Computed values

geikielite (MgTiO3) (R-3) | HSE06 | calculated smallest direct gap: 5.328 eV; vs observed: band gap 3.7 eV (geikielite)
BaZnO2 (Cmcm), (010) in-plane biaxial strain of +2%, no out-of-plane cell relaxation | HSE06 | calculated smallest direct gap: 3.691 eV | energy relative to the unstrained cell: 8.213 meV/atom | mean in-plane stress, positive in tension: 4.066 GPa
Rb2InBiBr6 (R3) | CAM-B3LYP | volume: 42.6 Å³/atom
WNb (P4_2/mmc) | r2SCAN | resistivity from phonons at 300 K (in the basal plane): 51.84 μΩ cm | resistivity from phonons at 300 K (along c): 64.56 μΩ cm | electron-phonon coupling constant λ: 0.719 | electrons' mean free path at 300 K: 2.366 nm